Simulation summary

## Cd₂ZnSeTe₂ (1 0 0) surface (Cmc2₁), 6.6 Å thin film
HSE06 hybrid DFT results
E_vac − E_CBM: 3.5 eV